low-density non-crystalline InGaZnO4 (mass density 4.75 g/cm³), O atom (bonded to 2 Ga and 1 Zn; 3.94 Å from the defect) at interstitial H (charge -1; as a hydroxyl; nearest metals Zn at 2.6 Å, In at 2.8 Å, In at 2.8 Å, Zn at 2.9 Å and Zn at 3.1 Å) by HSE06 on r2SCAN geometries (remark: such values missed their lab check; a learned potential made the glass; it may ionize in a larger cell; metals trap two of the electrons, and in HSE06 such forms are almost never as stable as charge +1) => C_Q(¹⁷O) 5.87 MHz